Simulation summary

PtCoO2 (R-3m); r²SCAN (remark: without LO-TO splitting); highest-frequency Γ mode without LO–TO splitting: 732 cm⁻¹; vs measured: highest zone-centre phonon = 728 cm⁻¹ (delafossite, A1g, highest of Raman-active modes only, Raman scattering)